{"compound": "Zn4Cd3S5Se2", "space_group": "R3m, rhombohedral", "method": "r²SCAN", "density [g/cm³]": 4.762, "mean distance to the nearest neighbour [Å]": 2.412, "lattice constant a [Å]": 3.982, "lattice constant c [Å]": 69.86, "mean distance from the Cd site to its 4 nearest neighbours [Å]": 2.561}
{"compound": "Co7V", "space_group": "P-6m2, hexagonal", "method": "GGA-PBEsol", "remark": "doubtful", "density [g/cm³]": 9.202, "mean distance to the nearest neighbour [Å]": 2.434, "lattice constant a [Å]": 4.941, "lattice constant c [Å]": 3.956, "mean distance from the V site to its 12 nearest neighbours [Å]": 2.462}
{"compound": "In2Ga2AlSb5", "space_group": "C2", "method": "HSE", "density [g/cm³]": 5.327, "mean distance to the nearest neighbour [Å]": 2.702, "lattice constant a [Å]": 6.299, "lattice constant b [Å]": 31.57, "lattice constant c [Å]": 6.301, "β of the conventional cell [°]": 90.03}
{"compound": "Al3Ti9CN2", "space_group": "P-3m1, trigonal", "method": "r²SCAN", "density [g/cm³]": 4.337, "mean distance to the nearest neighbour [Å]": 2.232, "lattice constant a [Å]": 5.838, "lattice constant c [Å]": 7.158, "mean distance from the Al site to its 12 nearest neighbours [Å]": 2.920}
{"compound": "ZrZnF6", "space_group": "R-3, rhombohedral", "method": "GGA-PBEsol", "density [g/cm³]": 3.489, "mean distance to the nearest neighbour [Å]": 2.003, "lattice constant a [Å]": 5.660, "lattice constant c [Å]": 13.93, "mean distance from the Zn site to its 6 nearest neighbours [Å]": 2.019}
{"compound": "Cu2ZnSnS3Se", "space_group": "Cc", "method": "r²SCAN", "density [g/cm³]": 4.862, "mean distance to the nearest neighbour [Å]": 2.318, "lattice constant a [Å]": 10.93, "lattice constant b [Å]": 7.810, "lattice constant c [Å]": 7.784, "β of the conventional cell [°]": 90.09}
{"compound": "PdCu", "space_group": "R-3m", "method": "r²SCAN", "density [g/cm³]": 10.52, "mean distance to the nearest neighbour [Å]": 2.631, "lattice constant a [Å]": 2.705, "lattice constant c [Å]": 12.70, "shortest distance from Pd to another atom [Å]": 2.631}
{"compound": "Bi2MgO6", "space_group": "P-42_1m, tetragonal", "method": "r²SCAN", "density [g/cm³]": 7.578, "mean distance to the nearest neighbour [Å]": 2.060, "lattice constant a [Å]": 4.901, "lattice constant c [Å]": 9.820}
{"compound": "TlI-type SnS", "method": "r2SCAN+rVV10", "density [g/cm³]": 5.247, "mean distance to the nearest neighbour [Å]": 2.574, "lattice constant a [Å]": 4.062, "lattice constant b [Å]": 11.56, "lattice constant c [Å]": 4.063, "mean distance from the Sn site to its 5 nearest neighbours [Å]": 2.827, "experimental value": "SnS (Pnma): density 5.08 g/cm³ (288 to 298 K)"}
{"compound": "GaY2Sc2Sb5", "space_group": "R-3m, rhombohedral", "method": "r²SCAN", "density [g/cm³]": 5.794, "mean distance to the nearest neighbour [Å]": 2.976, "lattice constant a [Å]": 4.223, "lattice constant c [Å]": 52.68, "mean distance from the Sb site to its 6 nearest neighbours [Å]": 3.006}
{"compound": "MoV2C2", "space_group": "Cmc2_1, orthorhombic", "method": "r²SCAN", "density [g/cm³]": 7.164, "mean distance to the nearest neighbour [Å]": 2.032, "lattice constant a [Å]": 2.981, "lattice constant b [Å]": 9.591, "lattice constant c [Å]": 7.194, "mean distance from the Mo site to its 4 nearest neighbours [Å]": 2.207}
{"compound": "Cu7S5SeTe", "space_group": "R3m", "method": "r²SCAN", "density [g/cm³]": 5.183, "mean distance to the nearest neighbour [Å]": 2.259, "lattice constant a [Å]": 3.672, "lattice constant c [Å]": 66.82, "mean distance from the Cu site to its 4 nearest neighbours [Å]": 2.304}
{"compound": "Heusler AlCo2Ta", "system": "biaxially strained by +1% in the (110) plane", "method": "GGA-PBEsol", "density [g/cm³]": 10.47, "mean distance to the nearest neighbour [Å]": 2.544, "shortest distance from Co to its first shell of neighbours [Å]": 2.543, "longest distance from Co to its first shell of neighbours [Å]": 2.577, "strain normal to the (110) plane [%]": -0.738}
{"compound": "InNi3Mg4", "space_group": "P4/mmm, tetragonal", "method": "r²SCAN", "density [g/cm³]": 5.163, "mean distance to the nearest neighbour [Å]": 2.686, "lattice constant a [Å]": 4.133, "lattice constant c [Å]": 7.307, "mean distance from the Ni site to its first shell of neighbours [Å]": 2.803}
{"compound": "Cr4WTa5", "space_group": "P4/mmm, tetragonal", "method": "r²SCAN", "density [g/cm³]": 14.24, "mean distance to the nearest neighbour [Å]": 2.686, "lattice constant a [Å]": 3.115, "lattice constant c [Å]": 15.59, "mean distance from the Cr site to its 8 nearest neighbours [Å]": 2.682}
{"compound": "V5Se4", "space_group": "I4/m, tetragonal", "method": "GGA-PBEsol", "density [g/cm³]": 6.867, "mean distance to the nearest neighbour [Å]": 2.456, "lattice constant a [Å]": 9.191, "lattice constant c [Å]": 3.267, "mean distance from the V site to its first shell of neighbours [Å]": 2.764}
{"compound": "AgH4WNTe4", "space_group": "I-4, tetragonal", "method": "HSE06+D3", "density [g/cm³]": 5.712, "mean distance to the nearest neighbour [Å]": 1.872, "lattice constant a [Å]": 8.828, "lattice constant c [Å]": 6.119, "mean distance from the Te site to its first shell of neighbours [Å]": 2.539}
{"compound": "GeH3BrClF", "space_group": "Pnma, orthorhombic", "method": "r2SCAN+D3(BJ)", "density [g/cm³]": 2.538, "mean distance to the nearest neighbour [Å]": 1.744, "lattice constant a [Å]": 10.35, "lattice constant b [Å]": 6.809, "lattice constant c [Å]": 7.801, "mean distance from the Ge site to its 3 nearest neighbours [Å]": 1.513}
{"compound": "CS2", "space_group": "Pbcn, orthorhombic", "method": "HSE06+D3", "density [g/cm³]": 1.390, "mean distance to the nearest neighbour [Å]": 1.542, "lattice constant a [Å]": 6.091, "lattice constant b [Å]": 8.015, "lattice constant c [Å]": 7.454, "mean distance from the S site to its first shell of neighbours [Å]": 1.542, "experimental value": "CS2 (phase not stated): density 1.5539 g/cm³ (157.5 K)"}
{"compound": "Li3Pt12Co", "space_group": "P4/mmm, tetragonal", "method": "GGA-PBEsol", "density [g/cm³]": 17.94, "mean distance to the nearest neighbour [Å]": 2.698, "lattice constant a [Å]": 3.823, "lattice constant c [Å]": 15.33, "mean distance from the Li site to its 12 nearest neighbours [Å]": 2.706}
{"compound": "Pb2CdH6", "space_group": "I4/mmm", "method": "r²SCAN", "density [g/cm³]": 7.721, "mean distance to the nearest neighbour [Å]": 2.108, "lattice constant a [Å]": 4.291, "lattice constant c [Å]": 12.45, "mean distance from the Pb site to its 4 nearest neighbours [Å]": 2.293}
{"compound": "Nb2WReTe8", "space_group": "Pmm2", "method": "r2SCAN+rVV10", "density [g/cm³]": 8.289, "mean distance to the nearest neighbour [Å]": 2.738, "lattice constant a [Å]": 3.645, "lattice constant b [Å]": 13.86, "lattice constant c [Å]": 6.252, "mean distance from the Te site to its 3 nearest neighbours [Å]": 2.754}
{"compound": "CoCa8", "space_group": "Fm-3m, cubic", "method": "r²SCAN", "density [g/cm³]": 1.823, "mean distance to the nearest neighbour [Å]": 2.979, "lattice constant a [Å]": 11.14, "mean distance from the Co site to its 6 nearest neighbours [Å]": 2.705}
{"compound": "Cu2MgI4", "space_group": "I-42m, tetragonal", "method": "HSE", "density [g/cm³]": 4.648, "mean distance to the nearest neighbour [Å]": 2.663, "lattice constant a [Å]": 6.178, "lattice constant c [Å]": 12.34, "mean distance from the Mg site to its 4 nearest neighbours [Å]": 2.743}